DFT results

At the HSE06+D3 level, orthorhombic Ba3PbO4 [No. 38] (remark: doubtful: the cell and its end members may not have kept one structure) shows an energy of mixing from PbO and BaO in the Pbcm structure of -29.57 meV/atom.